DFT results

Within optB88-vdW, CdPbP2 (space group I-42d) is found to have a bulk modulus of 50 GPa.